First-principles data

1. an interstitial O2 molecule in amorphous In-Ga-Zn oxide (In:Ga:Zn = 4:2:3), at a site beside a void where it rests at charge 0 as a triplet O2 molecule, with O bonded to Zn at 2.35 Å, and O bonded to Zn at 2.41 Å: HSE06 (relaxed in HSE06) (remark: a learned potential made the glass; not checked against measurements, and a related check on crystals missed; one site in one model) effective correlation energy U 0.68 eV